{"compound": "α-aluminum oxide", "system": "(Ca(Al)–Si(Al)) defect complex, charge +2, spin 1, about C1 symmetry, nucleus: Al with 6 O at 1.80 to 2.20 Å, 2.2 Å from the atom with the most spin", "method": "PBEsol on HSE06 geometries", "remark": "the isotropic part lacks core polarization", "isotropic ²⁷Al hyperfine coupling a [MHz]": -6.85, "axial ²⁷Al hyperfine coupling b (A∥ = a + 2b) [MHz]": 0.07}
{"compound": "aluminum nitride (AlN)", "system": "Cr(Al) defect, charge -1, spin 2, about C3v symmetry, nucleus: Al with 4 N at 1.85 to 1.91 Å, 3.08 Å from the atom with the most spin, mean of 3 alike", "method": "HSE", "remark": "the isotropic part lacks core polarization", "isotropic ²⁷Al hyperfine coupling a [MHz]": 2.22, "axial ²⁷Al hyperfine coupling b (A∥ = a + 2b) [MHz]": 0.67}
{"compound": "cubic diamond (carbon)", "system": "(Al(C)–Be(C)) defect complex, charge +1, spin 1, about C3v symmetry, nucleus: Al with 1 Be at 1.94 Å and 6 C at 1.96 to 2.14 Å, part of the defect, 1.96 Å from the atom with the most spin", "method": "PBEsol on HSE06 geometries", "remark": "the isotropic part lacks core polarization", "isotropic ²⁷Al hyperfine coupling a [MHz]": -26.8, "axial ²⁷Al hyperfine coupling b (A∥ = a + 2b) [MHz]": -3.59}
{"compound": "ordered Hf0.5Zr0.5O2", "space_group": "Pc", "system": "(Al(Hf)–Al(Hf)) defect complex, polar orthorhombic phase, Hf and Zr in alternate (001) planes, charge -1, spin 1/2, about C1 symmetry, nucleus: Al with 5 O at 1.86 to 2.21 Å, part of the defect, 2.75 Å from the atom with the most spin", "method": "HSE", "remark": "this charge is never the stable one; the isotropic part lacks core polarization", "isotropic ²⁷Al hyperfine coupling a [MHz]": -4.31, "axial ²⁷Al hyperfine coupling b (A∥ = a + 2b) [MHz]": 0.58}